When a recoiling Si atom in cubic Si (Fd-3m, No. 227) (bonded to 4 Si, 144-atom cell at 0 K, kicked along [0.29 0 -1], 44° from pointing at a bonded neighbour, on a line that passes 1.4 Å from the Si atom 4.3 Å ahead) is calculated with r²SCAN molecular dynamics, the max. PKA displacement (E_PKA = 6.91 eV) is 1.51 angstrom, the max. PKA displacement (E_PKA = 9.95 eV) is 2.34 angstrom, the max. PKA displacement (E_PKA = 11.9 eV) is 2.64 angstrom, the max. PKA displacement (E_PKA = 14.3 eV) is 2.89 angstrom, the max. PKA displacement (E_PKA = 17.2 eV) is 3.16 angstrom and the max. PKA displacement (E_PKA = 20.6 eV) is 3.44 angstrom.
When the gas-phase dissociative ionization e⁻ + CrO2(OH) → CrO(OH) + O⁺ + 2 e⁻ is calculated with CCSD(T)//ωB97X-D3(BJ) (remark: not checked against measurements; some of this molecule's thresholds have a large triples correction; spin-contaminated), the 0 K thermochemical threshold energy is 18.48 eV.
When the reaction Si-H + HBr → Si-Br + H2 of one molecule with one Si-H bond in Si36N22C28H54 model of a-SiCN:H at 39 at% H (at one 1.49 Å bond picked for a low product, with the attacked Si bonded to 1 H and 3 N, and the leaving H to 1 Si, with the molecule beside it, before it reacts) is calculated with r²SCAN+rVV10 (remark: the glass is a bond-switching model), the Si(attacked)–H(leaving) distance is 1.51 angstrom, the Si(attacked)–Br(molecule) distance is 3.97 angstrom, the separation between the incoming molecule's Br and the transferred H is 1.50 angstrom and the distance of the transferred hydrogen atom from the leaving hydrogen atom is 1.17 angstrom.
When N on O's site in monoclinic ZrO2 (P21/c) (charge -1, on the O site with 4 Zr at 2.15 to 2.27 Å, atom: Zr with 6 O at 2.07 to 2.28 Å and 1 N at 2.13 Å, 2.1 Å from the defect) is calculated with HSE06 ΔSCF on r²SCAN geometries (remark: such values missed their lab check, which had only other elements), the Zr 3d XPS chemical shift relative to the defect-free host is -0.69 eV.
When orthorhombic Mg5Ga2 intermetallic (Ibam, No. 72) (r2SCAN structure, axes c < a < b) is calculated with r²SCAN + spin-orbit coupling, the Fermi velocity averaged over the Fermi surface is 8.28 ×10⁵ m/s.
We ran scalar-relativistic r²SCAN on a neutral Al atom interacting with a neutral K atom in vacuum (lowest electronic state found, relative to the separate atoms) (remark: not checked against measurements) and found that its E_int at R = 0.9 Å is 113.2 eV, its E_int at R = 1 Å is 79.43 eV, its E_int at R = 1.1 Å is 54.17 eV, its E_int at R = 1.2 Å is 36.69 eV, its E_int at R = 1.3 Å is 24.98 eV and its E_int at R = 1.4 Å is 17.22 eV.
When cubic indium phosphide InP (F-43m, No. 216) (in biaxial tension in (100), equal strains in the plane, free along its normal) is calculated with r2SCAN, the strain along the plane normal under 0.8% biaxial strain is -0.9 %, the strain along the plane normal under 2% biaxial strain is -2.2 %, the strain along the plane normal under 4% biaxial strain is -4.6 %, the strain along the plane normal under 6% biaxial strain is -6.9 %, the strain along the plane normal under 8% biaxial strain is -9.5 % and the strain along the plane normal under 10% biaxial strain is -12.1 %.
When a Si dangling bond (backed by two C and one N) near the interface of nitrided SiO2 on 4H-SiC(11-20) (0.6 Å into the 4H-SiC from interface 2, total charge 0, reaction: Si• + NH3 → Si-NH2 + H) is calculated with r²SCAN + transition-state theory with a kT/h prefactor (remark: one path at one site in one model; the bonds that change differ from those named; not checked against measurements), the log10 k_f (k_f in s⁻¹, ZPE-corrected) at 125 °C is -6.2, the log10 k_f (k_f in s⁻¹, ZPE-corrected) at 400 °C is 1.9, the log10 of the ZPE-corrected reverse rate constant in s⁻¹ at 125 °C is 4.7 and the log10 of the ZPE-corrected reverse rate constant in s⁻¹ at 400 °C is 8.3.
We ran r²SCAN-D4/SMD//B3LYP-D4 with no outer waters and a literature proton hydration energy on the acid dissociation [MoO2F3(H2O)]⁻ ⇌ [MoO2F3(OH)]²⁻ + H⁺ in aqueous solution (remark: the same calculation in ωB97M-V/SMD missed its lab check; the method's mean absolute error on like measurements is 4.0 log units) and found that its acid dissociation constant (pKa) at 25 °C is 10.5.
When the Mo-B pair (Mo on Cu's site and interstitial B) in Cu (Fm-3m) (108-site supercell, 2.01 Å apart, sharing 4 host neighbours, B beside 5 Cu) is calculated with RPBE on rescaled r²SCAN geometries (remark: not checked against measurements; the lone B has another site of nearly the same energy), the binding energy E_b (positive values indicate an attractive interaction) is 0.737 eV.
When randomly placed Si vacancies in orthorhombic lutetium silicide LuSi (Cmcm, No. 63) (6.2 per 100 lattice sites, or 12% of the Si sites) is calculated with PBEsol, the typical nearest-neighbour Si–Si separation is 2.45 angstrom, the typical distance d(Si–Lu) to the closest Lu atom is 2.83 angstrom and the typical nearest-neighbour Lu–Lu separation is 3.43 angstrom.
We ran r²SCAN with semicore states on an In atom (bonded to 5 O at 2.03 to 2.38 Å) in amorphous In-Ga-Zn oxide (In:Ga:Zn = 3:1:1) (defect-free, quenched sample 1) (remark: such values missed their lab check, which had only other elements; a learned potential made the glass; the sign means little, as η is near 1) and found that its C_Q(¹¹⁵In) is 118 MHz.
When Al(NMe2)3 adsorbed on bare CoSi2(111), ending in a Si-Co-Si trilayer (coverage 0.91 per nm², intact) is calculated with vdW-DF2 (remark: not checked against measurements; counts from the monomer, though the vapour can be largely dimers), the energy of adsorption, negative when adsorption is favorable is -1.68 eV.
When AlH(CH3)F* on Al-terminated RuAl(100) is calculated with rev-vdW-DF2 (remark: this method missed its lab check on binding energies), the free energy of adsorption with harmonic vibrational contributions at 200 °C and 10 Pa is -0.93 eV, the free energy of adsorption with harmonic vibrational contributions at 300 °C and 10 Pa is -0.65 eV and the free energy of adsorption with harmonic vibrational contributions at 400 °C and 10 Pa is -0.37 eV.
When the (20-23)[1-210] symmetric tilt grain boundary in hcp Ti is calculated with LDA + Landauer transport (remark: the same calculation in r2SCAN missed its lab check; its magnetic state is unsure), the area-specific resistance is 1.72 fΩ m², the mean electron reflection probability is 53.3 % and the conductance per area from the Landauer formula is 0.3096 ×10¹⁵ S/m².
When electron-impact ion-pair formation from gas-phase NbO2Br giving NbOBr⁺ and O⁻ is calculated with B2GP-PLYP-D3(BJ)//ωB97X-D3(BJ) (remark: not checked against measurements), the 0 K thermochemical threshold energy is 13.22 eV.
When SnO2 (P42/mnm) with P on 4.17% of the Sn sites (1.1×10²¹ cm⁻³) (periodic array of neutral dopants, at the undoped r2SCAN lattice, no spin-orbit coupling) is calculated with LAK on r²SCAN geometries (remark: not checked against measurements), the energy shift of the top of the valence band on doping, with the cores of the host atoms lined up is 0.113 eV, the VBM spectral weight is 86 %, the P contribution to the valence band maximum is 0.0 %, the dopant-induced CB edge shift (host-core reference) is -0.241 eV, the Bloch character retained by the conduction band edge is 96 % and the P contribution to the conduction band minimum is 2.8 %.
When the gas-phase ion-pair formation e⁻ + Hf(OMe)4(CO) → Hf(OMe)3(CO)⁺ + OCH3⁻ + e⁻ is calculated with r²SCAN-D4//ωB97X-D3(BJ) (remark: not checked against measurements), the 0 K thermochemical threshold energy is 8.40 eV.
When the P(OH)2⁺ + O + 2e⁻ channel in electron ionization of gaseous PO(OH)2 is calculated with r²SCAN-D4//ωB97X-D3(BJ) (remark: not checked against measurements), the 0 K thermochemical threshold energy is 12.85 eV.
We ran rev-vdW-DF2 on diffusion of the Al self-interstitial in bulk θ-CuAl2 (remark: the same calculation in r2SCAN missed its lab check; the defect's lowest form includes an antisite, and might come apart) and found that its E_mig is 0.77 eV.
When the reaction Nb-O + H2O → Nb-OH + H-O of one molecule with one Nb-O bond in a-Nb2O5 (at one 3.99 Å bond picked for a low transition state, with the attacked Nb bonded to 6 O, and the leaving O to 2 Nb at angles of 55° and 167° to the bond) is calculated with r²SCAN+rVV10 (remark: this method missed its lab check on reaction energies; a learned potential made the glass; other bonds change too; the search is unsure in glasses with a metal; the molecule splits at another bond first; the attacked bond doesn't fully break; counted from a lower form of the glass), the ΔG_r (T = 25 °C, p_i = 1 bar for every gas) is -0.56 eV, the ΔG_r (T = 400 °C, p_i = 1 bar for every gas) is 0.06 eV and the ΔG_r (T = 900 °C, p_i = 1 bar for every gas) is 0.84 eV.
When wurtzite-type AlN with calcium substituted on 4.17% and germanium on 4.17% of the cation sites (stress-free, one quasi-random Al44Ca2Ge2N48 cell) is calculated with r2SCAN (remark: not checked against measurements), the lattice parameter a is 3.135 angstrom and the lattice constant c is 5.018 angstrom.
When a Si atom (bonded to 2 H and 2 I, and to O of the surface) of intact adsorbed SiH2I2 on Ir(111), with a quarter layer of O in fcc hollows (2×2) (coverage 0.98 per nm²) is calculated with r²SCAN on r²SCAN+rVV10 geometries (remark: at best metastable, as a reacted form is lower), the Bader charge on Si in the ground state is 2.43 e, the Bader charge of Si with the core hole (hole charge included) is 1.48 e and the change in adsorbate Bader electron population from the ground state to the core-hole state (overestimates electron transfer) is 0.75.
We ran r2SCAN on a Zn atom (neighbours O at 1.91, 1.94, 1.96 and 2.00 Å; H at 1.98 Å; nearest metal Zn at 2.91 Å; 1.98 Å from the defect) at interstitial H (charge 0; as H on metal; nearest metals Zn at 1.8 Å, Zn at 1.8 Å, Zn at 2.0 Å, Zn at 2.6 Å and Ga at 2.8 Å) in amorphous Ga-Zn-O with Ga:Zn = 1:2 (remark: a learned potential made the glass; the structure isn't a minimum in HSE06; this form is never the stable one in HSE06) and found that its s-channel spin population in the atom's projector augmented-wave sphere is -0.007 electrons, its n_p↑ − n_p↓ within the atomic PAW sphere is -0.006 electrons and its net spin of d character in the atom's projector augmented-wave sphere is 0.054 electrons.